First-principles data

Calculations on RuCoSi (space group No. 129) (-1.5% biaxial strain parallel to (001)) with DFT-PBEsol yield a magnetization M of 0.17 Bohr magnetons per atom. Calculations on YAu₂Al (space group No. 225) with DFT-HSE06 yield a DOS near E_F (about ±0.2 eV) of 0.339 states/eV per atom. With PBEsol+DMFT, we obtain for BaMnOsO6 (space group P-31m) a maximum long-time d-shell magnetic moment in the paramagnetic phase of 2.813 μB and a maximum equal-time d-shell moment of 3.067 μB. Calculations on HfCu₄Cd (space group No. 216) with r2SCAN-L yield a DOS near E_F (about ±0.2 eV) of 0.166 states/eV per atom.